W2NiAl3 (R-3m) by MS1 → volume 14 Å³ per atom
Hf$_2$ZrCuN (P4/mmm, tetragonal) by PET-OMat-S (machine-learned potential) → lowest optical phonon at the zone centre (negative if imaginary) 86.60 cm⁻¹